Calculated properties

zinc indium selenide in P-42m, (001) in-plane biaxial strain of -2% | HSE06 | calculated minimum vertical band gap 1.884 eV | E_strain 3.896 meV per atom | average in-plane stress (tensile positive) -1.168 GPa; vs measured: unstrained ZnIn2Se4 (phase not stated): smallest direct gap 2.0 eV
Ba4AsP in P4/mmm | PBEsol (remark: without LO-TO splitting) | top zone-centre optical mode 198 1/cm